HSE06 run on interstitial H near the interface of amorphous Al2O3 on amorphous InGaZn4O7, 2.1 Å into the amorphous InGaZn4O7 from interface 2, bonded to 1 O at charge +1, bonded to 1 O at charge -1, Fermi level at the VBM of amorphous InGaZn4O7, against H2 molecules (remark: one site in one model; not checked against measurements) finished: formation energy of the +1 charge state = -2.59 eV
HSE06 on r²SCAN geometries run on amorphous InGaZnO4 (cooled at 3 K/ps), Ga atom (bonded to 4 O; 3.87 Å from the defect) at interstitial H (charge -1; as a hydroxyl; nearest metals Zn at 2.3 Å, Ga at 2.3 Å, In at 2.5 Å, Ga at 2.8 Å and In at 2.8 Å) (remark: such values missed their lab check; a learned potential made the glass; it may ionize in a larger cell; metals trap two of the electrons, and in HSE06 such forms are almost never as stable as charge +1; the sign means little, as η is near 1) finished: quadrupole interaction constant C_Q of the ⁷¹Ga nucleus = 9.6 MHz
B2GP-PLYP-D3(BJ)//ωB97X-D3(BJ) run on the gas-phase dissociation AlF2Cl → AlF2 + Cl (remark: not checked against measurements) finished: D_0 = 4.91 eV
rev-vdW-DF2//r²SCAN+rVV10 run on hydroxylated m-ZrO2(-111) (4.5 bridging OH nm⁻²), etch step *Zr + *OH + HF(g) + NH3(g) → *Zr-F + H2O(g) + NH3(g) (HF turning OH into H2O, with NH3 as the proton's relay), surface area of 1.33 nm² per cell (remark: not checked against measurements) finished: co-adsorption energy of both molecules before reaction (negative if bound) = -1.79 eV, energy of reaction between the separated reactants and the separated products = -0.51 eV, energy of reaction from the isolated reactants to the adsorbed products, without desorption = -2.19 eV, E_des,total (both gaseous products) = 1.68 eV
scalar-relativistic ωB97M-V run on Kr + Rb system (two neutral atoms in free space), lowest-energy electronic solution found, head-on encounter, energy as ECM (remark: not checked against measurements) finished: apsis of the collision at 1000 eV = 0.627 angstrom, apsis of the collision at 3000 eV = 0.4429 angstrom
r²SCAN+rVV10 run on one Li atom on free-standing monolayer 1T-ZrS2 with two S vacancies, one in each face and as close as they can be, at the transition state for passing through (remark: the spin state depends on the k-mesh) finished: Hirshfeld moment on Li = 0.01 μB, total magnetic moment = 3 μB
HSE06 run on Mg on Ga's site with added H near the interface of amorphous Al2O3 on amorphous InGaZnO4, 2.3 Å into the amorphous InGaZnO4 from interface 1 (remark: one site in one model; includes a wider rearrangement of the stack; this method missed its lab check) finished: (+2/0) charge transition level above the VBM of amorphous InGaZnO4 = 1.29 eV
LDA run on 16-formula-unit cell of α-PbO2-phase TiO2 containing 1 Ga and 1 Ta in place of Ti atoms, fully optimized lattice, most stable atomic arrangement found (remark: the same calculation in r2SCAN+rVV10 missed its lab check; these methods wrongly put other TiO2 phases below rutile; the α-PbO2-type cell's phonons weren't tested) finished: energy relative to rutile = -27.1 meV per formula unit
PBE0-D3(BJ)/SMD//B3LYP-D4 run on GeH(SiH3)2-H + CH3CO3H reaction in water (Ge-H bond oxidation, SiGe cluster model), 3 additional explicit water molecules, 1 M etchant, single-step oxidation (remark: this method missed its lab check; the change with temperature is unreliable; B3LYP-D4 and ωB97M-V disagree, so the saddle may be misplaced; ωB97M-V's barriers for Ge and SiGe are far above those from measured etch rates) finished: log₁₀(k_TST/s⁻¹) per bond (80 °C, [etchant] = 1 M) = -3.5
ωB97X-D3(BJ) run on gaseous SiClI2⁻, singlet, anion of: chlorodiiodosilyl radical finished: R_Si–Cl = 2.164 angstrom, center–ligand internuclear distance R(Si–I) = 2.579 angstrom, Cl-Si-I bond angle = 98 °, θ(I–Si–I) = 97 °
transition-state theory on r²SCAN+rVV10 run on otherwise H-covered Si(001)-2×1, with one P atom in the nearest like top site that isn't bonded to the site, reaction Cl* + H* → HCl(g) (recombinative desorption) at neighbouring atoms of two dimers in one row (Si-Cl and Si-H), no H on P, 2.36 nm² cell (remark: this method missed its lab check on barriers; a lower path may exist; the products lie above the transition state) finished: log10 of the rate constant in s⁻¹ at 400 °C = -8.1, log10 of the rate constant in s⁻¹ at 600 °C = -3.0, log10 of the rate constant in s⁻¹ at 800 °C = 0.1, log10 of the rate constant in s⁻¹ at 1000 °C = 2.3
transition-state theory on RPBE//r²SCAN+rVV10 run on otherwise H-covered Ge(001) with a (2×1) reconstruction, reaction SiH2Cl2(g) → SiH2Cl* + Cl* (dissociative adsorption; SiH2Cl goes to the Ge atom and Cl to the Si atom) at the two atoms of one dimer (bare Ge and bare Si), A = 2.56 nm² per surface cell (remark: r2SCAN+rVV10 missed its lab check on barriers; a barrierless path may exist) finished: log10(rate/s⁻¹) per free site from the gas at 1 Torr, 300 °C = -2.6, log10(rate/s⁻¹) per free site from the gas at 1 Torr, 400 °C = -2.1, log10(rate/s⁻¹) per free site from the gas at 1 Torr, 500 °C = -1.6
DD-RSH-CAM run on α-CaF2, Na interstitial defect (Na_i) finished: nearest-neighbour Na–F distance, charge state +1 = 2.28 angstrom, nearest-neighbour Na–F distance, charge state 0 = 2.28 angstrom
r²SCAN+rVV10 run on otherwise H-covered 4H-SiC(000-1), reaction SiCl3CH3(g) → SiCl2CH3* + Cl* (dissociative adsorption) at two neighbouring top atoms (bare C and bare C), 0.98 nm² cell finished: net charge of the reacting Si atom from Bader analysis of the transition state = 2.92 e, net charge of the reacting Cl atom from Bader analysis of the transition state = -0.60 e
r²SCAN + transition-state theory run on vacant O site in amorphous In–Ga–Zn oxide (In:Ga:Zn = 5:1:3) (remark: a learned potential made the glass; not checked against measurements) finished: standard deviation over samples of the activation energy of the defect's diffusivity at charge +2, 100 to 400 °C = 0.27 eV
B2GP-PLYP-D3(BJ)//ωB97X-D3(BJ) run on CoCl2⁻ formation through loss of neutral C2H4 in DEA to gaseous CoCl2(C2H4) (remark: not checked against measurements; spin-contaminated) finished: 0 K thermochemical limit for the reaction = -2.16 eV
ωB97M-V/C-PCM//B3LYP-D4 run on aqueous-phase scission of the zirconium–oxygen bond in Zr(OH)3-OZr(OH)3 (a molecular model for ZrO2) by the F⁻ ion, extra explicit waters: 3, etchant: 1 M, path: new group binds to the metal first (remark: this method missed its lab check; the change with temperature is unreliable; the metal has fewer neighbors than in many solids, so may react far more easily than its film; the metal may hold too few waters; ωB97M-V's barriers on metals are below measured ones; forms with a further bridge, which can be much lower, were left out) finished: log₁₀(k_TST/s⁻¹) per bond (80 °C, [etchant] = 1 M) = 3.5
HSE06-D3(BJ)//r²SCAN+rVV10 run on amorphous Si3N4 with 4.3 NH2 and 4.3 NH per nm², tricarbonyl(1,3-cyclohexadiene)ruthenium adsorbed on a full inhibitor layer of acetic acid (bound by AcOH + NH2* → C2H3O2* + NH3; 4.3 per nm²), 1.16 nm² cell (remark: not checked against measurements; one patch of a glass that a learned potential made; the slab has a lower form) finished: molecular adsorption energy (negative if bound) = -0.75 eV
rev-vdW-DF2 run on W(110) with one top-layer W atom replaced by B finished: B height above the topmost atoms of the clean surface = -0.49 angstrom, B off-centering distance = 0.79 angstrom, nearest-neighbor B–W distance = 2.27 angstrom, AIM atomic charge q_B = -0.76 e, maximum displacement of the host atoms = 0.07 angstrom
PBEsol ΔSCF on r²SCAN+rVV10 geometries run on α-cristobalite SiO2(101) with 4.9 single silanols per nm², C atom (in C16H36MgN4; bonded to 3 H and C; C-C 1.50 Å; one of 2 alike) of reacted bis(N,N'-diisopropylacetamidinato)magnesium (turned into C16H36MgN4 (with H2 from the slab, on O)), coverage 0.61 per nm² (remark: not checked against measurements; other products may be lower) finished: core-level C 1s binding-energy shift (relative to C bonded to 3 H and C in gaseous Mg(iPr-amd)2, 1.51 Å from its heavy neighbour) = 1.04 eV
ωB97M-V/SMD//B3LYP-D4 with no outer waters run on aqueous conversion of [Bi(C2H8NO)(OH)(H2O)5]³⁺ (distorted pentagonal bipyramidal, singlet, ligand bound by 1 alcohol OH, protonated at amine N and coordinated alcohol O) to [Bi(C2H7NO)(H2O)6]³⁺ (dodecahedral, singlet, ligand bound by 1 alcohol OH and 1 amine N, protonated at coordinated alcohol O), balanced by liquid water; ligand, in any protonation state: ethanolamine (remark: not checked against measurements) finished: Gibbs energy change under standard-state conditions at 25 °C = -3.5 kJ/mol
ωB97X-D3(BJ) run on gas-phase protolysis Ir(MeCp)(cod) + HCl → Ir(cod)Cl + MeCpH, MeCpH: 1-methylcyclopentadiene, cod: 1,5-cyclooctadiene finished: Ir-Cl bond length in the first product (bond formed by the reaction) = 2.29 angstrom, Mayer's bond order for the new iridium-chlorine bond in the first-listed product = 0.84, q_Hirshfeld(Ir) in product 1 = 0.24 e, length of the newly formed H–C bond in the second product = 1.11 angstrom, Mayer bond index for the H-C bond formed in the second product = 0.92
rev-vdW-DF2 run on interstitial C atom in the subsurface layers of the Al/Ni-terminated NiAl(110) slab, 1.4 C/nm², most stable site at a depth of 2.15–4.3 Å (remark: this method missed its lab check on pure metals; a whole plane shifted sideways, so it may depend on the slab's size) finished: carbon absorption energy from CH4 gas with release of 2 H2 to the gas phase (positive = endothermic) = 3.71 eV, relative energy vs. surface C = 1.67 eV
transition-state theory on HSE06-D3(BJ)//r²SCAN+rVV10 run on clean (10-10)-oriented GaN surface, reaction B(C2H5)3(g) → B(C2H5)2* + C2H5* (dissociative adsorption; B(C2H5)2 goes to the N atom and C2H5 to the Ga atom) at two top atoms that surface each other across a trough (bare Ga and bare N), A = 1.32 nm² per surface cell (remark: r2SCAN+rVV10 missed its lab check on barriers) finished: log10 k (s⁻¹) for barrier crossing from the adsorbed state, 700 °C = 10.4, log10 k (s⁻¹) for barrier crossing from the adsorbed state, 900 °C = 10.9, log10 k (s⁻¹) for barrier crossing from the adsorbed state, 1100 °C = 11.2
HSE06-D3(BJ)//r²SCAN+rVV10 run on Cl-covered Si(001)-2×1, strained by +1.5% in its plane, reaction SiH4(g) + Cl* → H* + SiH3Cl(g) (exchange with a surface group; the two bonds swap partners) at a surface Si atom, 2.44 nm² cell (remark: not checked against measurements) finished: surface reaction barrier from the adsorbed reactant, E_act = 1.49 eV, ETS − E(separated reactants) = 1.31 eV, barrier for the back reaction of the adsorbed products = 1.39 eV, overall energy barrier including desorption (largest rise from any state to a later one) = 1.49 eV
r²SCAN+rVV10//rev-vdW-DF2 run on dissociation of adsorbed CH3OH into adsorbed CH3O and H on Ru(0001) with 1.3 preadsorbed ethylbenzene molecules per nm², 1.59 nm² cell, PhEt: ethylbenzene (remark: not checked against measurements) finished: reaction energy at infinite separation of the adsorbed species = -0.69 eV
r²SCAN+rVV10 run on Ti-alloyed polar Pca2₁ Hf0.5Zr0.5O2 with Ti on 6.25% of cation sites, (111) film, biaxial strain ε = -1%, one Hf15Zr15Ti2O64 quasirandom cell, lowest-lying unconstrained +P to −P path found, 32 f.u. finished: average volume per cation in the transition-state structure = 33.09 Å3, calculated band-gap energy (at the transition state) = 3.5 eV
r²SCAN+rVV10 run on bare NiSi(010), in the setting Pnma, whose b is the shortest axis, surface Si atom (bonded to 4 Ni and Si, and to Si of the adsorbate; 0.1 Å above the adsorbate-free surface's top heavy atom) beside reacted SiH4 (split into SiH3 (on Ni and Si) and H (on Si)), coverage 0.89 per nm² (remark: the thin slab distorts; the surface is metastable, as it has a lower form; other products may be lower) finished: shortest Si–Ni bond length = 2.28 angstrom, maximum Si–Ni bond length = 2.65 angstrom, Si–Si bond length = 2.48 angstrom, Si–Si bond distance to the adsorbed species = 2.33 angstrom
r²SCAN-D4//ωB97X-D3(BJ) run on gaseous HfCp2H, name: bis(cyclopentadienyl)hydridohafnium (remark: not checked against measurements) finished: IP_vert = 5.87 eV, AIE = 5.78 eV
PBEsol (partly with r²SCAN force constants) + T-matrix and Boltzmann transport run on wurtzite InN (space group P63mc), Ga on In's site, neutral, averaged over directions (remark: the same calculation in r2SCAN missed its lab check; the host's gap nearly or wholly closes in this functional) finished: phonon thermal conductivity at 300 K and a defect density of 1 × 10¹⁷ cm⁻³ = 112 W/(m K), phonon thermal conductivity at 300 K and a defect density of 1 × 10¹⁸ cm⁻³ = 111 W/(m K), κL at 300 K with 1 × 10¹⁹ defects/cm³ = 103 W/(m K), phononic thermal conductivity at 300 K with 1 × 10²⁰ defects per cubic centimeter = 72.9 W/(m K), lattice part of the thermal conductivity at 300 K with 1 × 10²¹ defects per cm³ = 34.3 W/(m K)
HSE06 run on B4C (space group No. 8), O interstitial defect (O_i), Δμi = 0 for all elements, relative to the elemental phases (remark: a lower state may be missing; not checked against measurements) finished: E_form (EF at midgap) = -1.78 eV, defect charge state q (EF at midgap) = 0.00 e, E_f(q = 0, EF = E_VBM) = -1.78 eV
RPBE//rev-vdW-DF2 run on surface step CH3CNC* + O* → CH2CNC* + OH* on the (111) face of rhodium (remark: not checked against measurements) finished: reaction energy at infinite separation of the adsorbed species = 0.60 eV